DFT results

RPBE//rev-vdW-DF2 predicts that the surface step CH2CH(CH2)O* + O* → CH2CH(CH)O* + OH* on the (211) face of iridium has an E_act vs. separately adsorbed reactants of 1.95 eV.

optB88-vdW//rev-vdW-DF2 predicts that the surface step C2H5* + O* → CH3CH* + OH* on the (10-15) face of ruthenium (remark: the same calculation in rev-vdW-DF2 missed its lab check) has an E_act vs. separately adsorbed reactants of 1.61 eV.

r2SCAN+rVV10//rev-vdW-DF2 predicts that the Mo(321) surface reaction step MoO2I2(s) + BH2(s) → MoO2I(s) + BH2I(s), with (s) denoting an adsorbed surface species (remark: the same calculation in rev-vdW-DF2 missed its lab check; only an estimate, as no saddle converged) has an E_act vs. separately adsorbed reactants of 1.65 eV.

RPBE//rev-vdW-DF2 gives the reaction Mo(NH)F3* + H* → Mo(NH)F2* + HF* on Mo/N-terminated β-Mo2N(001) an E_act vs. separately adsorbed reactants of 2.26 eV.

rev-vdW-DF2 predicts that the NH3 + F → NH2 + HF reaction with all species adsorbed on Co/Si-terminated CoSi(100) (remark: this method missed its lab check) has an E_act vs. separately adsorbed reactants of 1.31 eV.

RPBE//rev-vdW-DF2 predicts that the reaction Cu(hfac)* + H* → Cu* + Hhfac* on Al-terminated θ-CuAl2(001) (Hhfac: hexafluoroacetylacetone (enol), hfac: hexafluoroacetylacetonate) (remark: a lower path, on which other bonds change too, may exist) has an E_act vs. separately adsorbed reactants of 1.49 eV.

r2SCAN+rVV10//rev-vdW-DF2 predicts that the elementary step SiH4(ads) + Br(ads) → SiH3(ads) + HBr(ads) on the Si-terminated (110) surface of Mo3Si (remark: the same calculation in rev-vdW-DF2 missed its lab check) has an E_act vs. separately adsorbed reactants of 1.56 eV.

r2SCAN+rVV10//rev-vdW-DF2 gives the Rh(111) surface reaction step RhCl(CO)2(s) + AlH2(s) → Rh(CO)2(s) + AlH2Cl(s), with (s) denoting an adsorbed surface species (remark: the same calculation in rev-vdW-DF2 missed its lab check; a bond is so stretched that an adsorbate may be little more than its pieces; the barrier may be far too high, as the path may not begin at the reactant's lowest pose; only an estimate, as no saddle converged; the slab's lower magnetic state isn't used; further bonds break past the saddle) an E_act vs. separately adsorbed reactants of 0.60 eV.

RPBE//rev-vdW-DF2 gives the reaction MoBr4* + SiCl3* → MoBr3* + SiBrCl3* on Mo/Si-terminated tetragonal MoSi2(110) (remark: close to its periodic image, so may depend on the cell's size; a much lower path may exist) an E_act vs. separately adsorbed reactants of 1.29 eV.

optB88-vdW//rev-vdW-DF2 predicts that the elementary step Si2H6(ads) + I(ads) → SiH3SiH2(ads) + HI(ads) on the Si-terminated (10-12) surface of NbSi2 (remark: the same calculation in rev-vdW-DF2 missed its lab check; only an estimate, as no saddle converged) has an E_act vs. separately adsorbed reactants of 1.25 eV.

r2SCAN+rVV10//rev-vdW-DF2 predicts that the formation of CH4* and Al* from Al(CH3)* and H* on the Al-terminated RuAl (100) facet (remark: the same calculation in rev-vdW-DF2 missed its lab check; a lower minimum lies just before the saddle) has an E_act vs. separately adsorbed reactants of 1.40 eV.